When a (101)-oriented monostrontium ruthenate surface (#140) (top layer half a layer of Ru, then O) is calculated with DFT (r2SCAN), the surface energy is 1.5 J/m^2.
We ran r2SCAN+rVV10 with HSE06 band edges on Sr incorporated on the Ag sublattice in AgInTeSe (#9) (growth conditions most conducive to defect formation) and found that its midgap formation energy is 1.49 eV.
When a (100)-oriented L12 Pt₃Ag surface (top layer 2 Pt, then PtAg) is calculated with DFT (r2SCAN), the work function is 5.7 eV.
When N incorporated on the Se sublattice in AgCu₂PSe₄ (#121) (growth conditions most conducive to defect formation) is calculated with r2SCAN with HSE06 band edges, the formation energy at the VBM for charge state 0 is 2.54 eV and the formation energy at the VBM for charge state -1 is 2.58 eV.
We ran r2SCAN+rVV10 on a (111)-oriented Ag₂CdSnSe₃S surface (#8) (top layer Ag, then Se, from the bulk band edges) and found that its electron affinity χ is 5.3 eV.
We ran hybrid DFT (HSE06) on the Ta-Ba pair (Ta_Hf–Ba_Hf) in monoclinic hafnium(IV) oxide (#14) (remark: the host may rearrange around Ba_Hf–Ta_Hf(+2); a lower state of Ba_Hf–Ta_Hf(+2) may be missing; the host may rearrange around Ba_Hf(+1); a lower state of Ba_Hf(+1) may be missing) and found that its pairing energy (positive = bound) for Fermi level at the host's own trapped hole's level is 0.10 eV.
We ran hybrid DFT (HSE06) on a (011)-oriented CuMg₂(PO₄)₂ surface (#2) (top layer Mg, then O, from the bulk band edges) and found that its IP is 8.0 eV.
We ran RPA+ on HSE06's orbitals on Cu interstitial migration in rhombohedral lanthanum aluminium oxide (q=+2, unpaired electrons: 1) (remark: this method missed its lab check) and found that its migration energy E_m for 3D transport is 2.19 eV.
When Pb on Bi's site in rhombohedral Bi2Te3 (R-3m) (in the growth that favours it most) is calculated with r2SCAN+rVV10 with HSE06 band edges, the midgap formation energy is 0.07 eV.
We ran r2SCAN+rVV10 on 3R-molybdenum(IV) selenide and found that its volume is 21 Å³/atom.
We ran DFT (r2SCAN) on a neutral Zn vacancy in stannite Cu2ZnGeSe4 (I-42m) (Zn-rich) and found that its unrelaxed E_form is 1.70 eV and its variation of the total magnetic moment is 0.0 Bohr magnetons.
We ran r2SCAN+rVV10 on a pair of Ge_Te and Te_Ge antisite defects in Ge₈Te₇Se (#160) (charge: 0) and found that its site-exchange energy for two neighboring atoms is 1.25 eV.
When Ba on K's site in K3VO3S (P21/m) (site 2e at 0.26 0.25 0.5) is calculated with r2SCAN with HSE06 band edges (remark: further charges may be stable), the (+/0) donor level above the valence band is 3.39 eV and the (+/0) donor level below the conduction band is 0.95 eV.
We ran hybrid DFT (HSE06) on the (001) surface of Na3BS3 (C2/c) (ending in half a plane of Na over BS3, from the bulk band edges) and found that its electron affinity χ is 0.8 eV.
We ran DFT (r2SCAN) on Si at infinite dilution in AgAu₂ (#71) (remark: it replaces Au; with a chemical potential of -0.04 eV for the replaced atom) and found that its solution enthalpy referenced to the pure solute element is 0.95 eV.
When interstitial H in LiGeBO4 (I-4) (in the growth that favours it most) is calculated with r2SCAN with HSE06 band edges, the formation energy at the VBM for charge state +1 is -2.21 eV, the formation energy at the VBM for charge state 0 is 3.03 eV and the formation energy at the VBM for charge state -1 is 7.22 eV.
When the vacancy-Mg pair (V_O–Mg_Zr) in monoclinic zirconium(IV) oxide (#14) is calculated with PBE0 (remark: the host may rearrange around Mg_Zr–v_O(+2)), the pairing energy (positive = bound) for Mg_Zr[0] + V_O[2+] ⇌ (Mg_Zr–V_O)[2+] is 0.96 eV.
We ran r2SCAN with HSE06 band edges on F on Se's site in ternary skutterudite Rh2Ge3Se3 (R-3) (site 18f at 0.02 0.19 0.33) and found that its (+/-) transition level above the valence band is 0.61 eV and its (+/-) transition level below the conduction band is 0.36 eV.
When the (011) surface of YNiC2 (Amm2) (ending in half a plane of Y over C) is calculated with DFT (r2SCAN), the work function is 2.1 eV.
When Pb incorporated on the Bi sublattice in Aurivillius-phase calcium bismuth tantalate (#36) is calculated with r2SCAN with HSE06 band edges, the emission bandwidth at 300 K for electron capture by a center of charge 0 is 0.62 eV.
When a Ga self-interstitial in CuPt-ordered InGaP₂ (#160) is calculated with r2SCAN with HSE06 band edges (remark: further charges may be stable), the (3+/2+) triple donor level above the valence band is 0.40 eV, the (3+/2+) triple donor level below the conduction band is 1.09 eV, the (2+/+) double donor level above the valence band is 0.58 eV, the (2+/+) double donor level below the conduction band is 0.91 eV, the (+/0) donor level above the valence band is 1.47 eV and the (+/0) donor level below the conduction band is 0.01 eV.
We ran r2SCAN with HSE06 band edges on an Al-on-S antisite in tetragonal dialuminum trisulfide (Wyckoff site 16h, x = 0, y = 0.02, z = 0.41) (remark: further charges may be stable) and found that its ZPL energy for hole capture by the +1 charge state is 1.49 eV, its reorganization energy for hole capture by the q = +1 defect is 0.49 eV, its average phonon energy for hole capture in charge state +1 is 42 meV, its classical NMP hole-capture barrier (initial charge state +1) is 0.51 eV, its luminescence band maximum for radiative capture of a hole by the defect with charge +1 is 1.00 eV and its spectral width of the emission at T = 300 K (h⁺ capture, initial q = +1) is 0.41 eV.
We ran r2SCAN with HSE06 band edges on N vacancy in Li5La5Si4N12 (P-4b2) (site 8i at 0.03 0.33 0.81) and found that its unpaired electron number in the q = +3 state is 0.00, its unpaired electron number in the q = +2 state is 1, its unpaired electron number in the q = +1 state is 0.00 and its unpaired electron number in the q = 0 state is 1.
We ran r2SCAN with HSE06 band edges on Cd incorporated on the Rb sublattice in Rb₃PdH₅ (#127) (4h position, fractional coordinates 0.18, 0.68, 0.5, at the chemical potentials of the compound's decomposition products) and found that its midgap formation energy is 1.64 eV.